Computed values

formula, system, theory, remark, result
a Ga vacancy near the interface of Al2SiO5 on GaN(0001), "6.1 Å into the GaN from interface 1, the Ga face, (0001), of GaN against Al2SiO5, at a site bonded to 4 N, Fermi level at the VBM of GaN, against α-Ga", HISS, one site in one model; the defect moves or rebonds away from this site; not converged with the cell's size; a hybrid's energy for a metal is a doubtful reference; not checked against measurements, formation energy (q = +4) 4.14 eV; formation energy (q = +3) 4.66 eV
Ga_Si defect near the interface of Si₃N₄ with the polar faces of Al₀.₂₅Ga₀.₇₅N, "5.0 Å into the amorphous Si3N4 from interface 2, the N face, (000-1), of Al0.25Ga0.75N against Si3N4, at a site bonded to 4 N, Fermi level at the VBM of Al0.25Ga0.75N, against α-Ga and Si", HISS, one site in one model; a hybrid's energy for a metal is a doubtful reference; not checked against measurements, formation energy (q = 0) 2.16 eV; formation energy (q = -1) 4.88 eV